a-InGaZnO4 terminated by OH at an areal density of 6.9 nm⁻², band of the O-H stretch of OH bonded to Hf and In (one mode per cell) at the reacting site after the step O-HfCl3* + H2O → O-HfCl2(OH)* + HCl (earlier: HfCl4 binds at O-H and loses Cl as HCl), 1.2 nm² supercell by r2SCAN+rVV10 (remark: one small patch, and a learned potential made the glass; other bonds also changed, which the equation doesn't show; the product may have lower forms) => mean length of the stretching bonds 0.965 Å, Cartesian force constant between the bond's two atoms (along the bond) 48.5 eV/Å²
amorphous In-Ga-Zn oxide (In:Ga:Zn = 2:1:3), Zn atom (bonded to 5 O at 1.96 to 2.19 Å), defect-free, quenched sample 5 by HSE06 on r2SCAN geometries (remark: such values missed their lab check; a learned potential made the glass) => quadrupole coupling C_Q of ⁶⁷Zn 7.4 MHz